Computed values

Y2MnS4 in Cmc2_1, spins antiparallel between neighbouring (001) planes by r2SCAN meta-GGA (remark: doubtful: it includes the strain energy of another functional's geometry) → energy relative to the ferromagnetic start 4.08 meV per Mn atom
ZrNbMn2 in I4_1/amd, spins antiparallel between neighbouring (110) planes by r2SCAN meta-GGA (remark: doubtful: it includes the strain energy of another functional's geometry) → energy relative to the ferromagnetic start 9.85 meV per Mn atom
Na2MnF6 in P-31m, no spin by PBEsol+U (remark: doubtful: it includes the strain energy of another functional's geometry) → energy relative to the ferromagnetic start 3413 meV per Mn atom
Mn2Pd4InSn in R-3m, spins antiparallel between neighbouring (0001) planes by r2SCAN meta-GGA (remark: doubtful: it includes the strain energy of another functional's geometry) → energy relative to the ferromagnetic start 11.98 meV per Mn atom
BiMnO3 in C2/c, no spin by AM05 (remark: doubtful: it includes the strain energy of another functional's geometry) → energy relative to the ferromagnetic start 1011 meV per Mn atom
Ba3Mn2S6 in I4/mmm, no spin by r2SCAN meta-GGA (remark: doubtful: it includes the strain energy of another functional's geometry) → energy relative to the ferromagnetic start 2378 meV per Mn atom
MnNb2S4Se2 in P3m1, spin-unpolarized by rev-vdW-DF2 (remark: doubtful: it includes the strain energy of another functional's geometry) → energy relative to the ferromagnetic start 44.54 meV per Mn atom
BaMn2Ge2 in I4/mmm, spin-unpolarized by rVV10 (remark: doubtful: it includes the strain energy of another functional's geometry) → energy relative to the ferromagnetic start 462.8 meV per Mn atom